Computed values

Ta substituting for Al at the Σ3 (112)[1-10] symmetric tilt grain boundary in CsCl-type RhAl (one solute atom per 0.87 nm²) was studied in r²SCAN (remark: not checked against measurements), where its segregation energy from a substitutional site in bulk RhAl (negative if bound) (most stable site) equals -0.69 eV.